* In2Al3P4As [R3m], Sn substituting for In (next to 4 P), 1 in 8: r2SCAN substitutional energy 1.6 eV
* Ge₂NiRu [P2₁]: PBEsol atomic volume 13 Å³ per atom